Calculated properties

crystal, space group, system, method, remark, result
Mg3CdZn3O7, Cm, "neutral O vacancy (site 4 of 7), 28-atom cell", DFT (r2SCAN), -, average outward relaxation of the first-neighbor shell around the defect -0.172 Å; largest atomic shift in the host crystal 0.337 Å
Mn3ZnC2, P63/mmc, "neutral Mn vacancy (3-fold site), 48-atom cell", DFT-PBEsol, -, average outward relaxation of the first-neighbor shell around the defect -0.010 Å; largest atomic shift in the host crystal 0.103 Å
monoclinic PdAgO₂, "C2/m, No. 12", "Vac_O[0] center (3-fold site), cell size N_atoms = 24", DFT (r2SCAN), -, average outward relaxation of the first-neighbor shell around the defect -0.227 Å; largest atomic shift in the host crystal 0.538 Å
tetragonal Ti₁₂AgZn₃, "P4/mmm, No. 123", "Vac_Ti[0] center (site 4 of 5), cell size N_atoms = 32", DFT (r2SCAN), -, average outward relaxation of the first-neighbor shell around the defect -0.033 Å; largest atomic shift in the host crystal 0.226 Å
tetragonal Ti₂NbPd₉, "P4/mmm, No. 123", "Vac_Pd[0] center (site 4 of 4), cell size N_atoms = 48", DFT (r2SCAN), -, average outward relaxation of the first-neighbor shell around the defect -0.048 Å; largest atomic shift in the host crystal 0.082 Å
tetragonal Sr₂Pt₃AuSi₄, "P4̄m2, No. 115", "Vac_Si[0] center (site 2 of 3), cell size N_atoms = 40", DFT (r2SCAN), -, average outward relaxation of the first-neighbor shell around the defect 0.111 Å; largest atomic shift in the host crystal 0.120 Å
monoclinic Sn₂Ge₅C, "Pm, No. 6", "Vac_Ge[0] center (site 4 of 5), cell size N_atoms = 32", DFT (r2SCAN), doubtful: a label or description may not fit the structure that was computed, average outward relaxation of the first-neighbor shell around the defect -0.571 Å
MgZn2S3, I-4m2, "neutral Zn-on-Mg antisite, 30-atom cell", DFT (r2SCAN), -, average outward relaxation of the first-neighbor shell around the defect -0.078 Å; largest atomic shift in the host crystal 0.078 Å